Simulation summary

Ti₂NbPd(110) slab (P4/mmm, no. 123), 6.7 Å thin film
functional: hybrid DFT (HSE06)
remark: doubtful: it includes the strain energy of another functional's geometry
surface energy: 2.2 J m⁻²

MgPtCuIn(110) slab (F4̄3m, no. 216), 11.2 Å thin film
functional: DFT (r2SCAN)
average nearest-neighbor distance ⟨dNN⟩: 2.673 Å
extent of the slab's atomic coordinates along the surface normal: 9.650 Å
shortest nearest-neighbor distance: 2.592 Å

Sc₃NiAu₂ (P3̄m1, no. 164)
functional: SevenNet-0 (machine-learned potential)
mean atomic volume: 19 Å³ per atom

Pb₂SnSSe₂ (P3̄m1, no. 164)
functional: DFT (r2SCAN)
mean atomic volume: 28 Å³ per atom

HfTi₂Si₂ (P4/mbm, no. 127)
functional: hybrid DFT (HSE06)
near-Fermi-level density of states (DOS, window half-width ≈ 0.2 eV): 0.551 states/eV per atom

Co2P2O7 (P21/c), (010) surface, 14.5 Å film
functional: r2SCAN+rVV10
remark: not the ground state
surface energy: 0.9 J m⁻²

Rh₂NiGe(110) slab (Fm3̄m, no. 225), 8.3 Å thin film
functional: SOGGA
net magnetic moment μ: 0.3 μB/atom

FePd₆Zn₅(100) slab (C2/m, no. 12), 6.5 Å thin film
functional: BEEF-vdW
remark: doubtful: it includes the strain energy of another functional's geometry
surface energy: 1.1 J m⁻²

V₂Au (Fmmm, no. 69)
functional: vdW-DF-cx
calculated band gap Eg: 0.0 eV

Rb₃MgH₅ (I4/mcm, no. 140), K on the Rb site (8-fold site), substituted fraction x = 1/12
functional: DFT (PBEsol)
calculated largest energy gap near the Fermi level: 2.801 eV
calculated highest occupied to lowest unoccupied eigenvalue gap: 2.801 eV

Cd₇Se₅Te₂ (I4̄m2, no. 119), neutral missing Cd atom (site 4 of 4), 28-site supercell
functional: DFT (r2SCAN)
average outward breathing displacement of the defect's nearest neighbours: -0.420 Å
maximum displacement of a host atom from its unrelaxed position: 1.197 Å

Ba₂Mg₄Sn₃Sb (P4̄m2, no. 115), neutral Ar at an interstitial site, relative to the pure elements, supercell of 30 atoms
functional: DFT (r2SCAN)
energy of formation: 3.8 eV

CoCu₂(111) slab (Fm3̄m, no. 225), 9.4 Å thin film
functional: DFT (PBEsol)
surface energy: 1.2 J m⁻²

SrGa₂Al(001) slab (Pnma, no. 62), 5.7 Å thin film
functional: r2SCAN+SOC
near-Fermi-level density of states (DOS, window half-width ≈ 0.2 eV): 0.387 states/eV per atom

Zr₃O(112̄0) slab (P6₃22, no. 182), 5.6 Å thin film
functional: DFT (r2SCAN)
average nearest-neighbor distance ⟨dNN⟩: 2.271 Å
extent of the slab's atomic coordinates along the surface normal: 4.381 Å
shortest nearest-neighbor distance: 2.102 Å

Pd8Sn (I4/mmm)
functional: hybrid DFT (HSE06)
calculated band gap Eg: 0.0 eV